- Ba2InSbO6 in Fm-3m: DFT (r2SCAN) volume 14.3 Å3/atom
- orthorhombic Ni₂GeSi in No. 31: DFT (r2SCAN) magnetic moment 0.00 Bohr magnetons per atom
- monoclinic Se₂S in No. 5, (100) facet: DFT (r2SCAN) surface energy 0.06 J m-2
- monoclinic Sc₆(CN₂)₃N₄ in No. 12, helium interstitial (Heᵢ): DFT (r2SCAN) binding energy of an extra helium atom to the host lattice -0.08 eV, change in cell volume induced by one extra helium atom 1.0 Å3, change in total magnetization of the cell upon insertion of one He atom 0.00 μ_B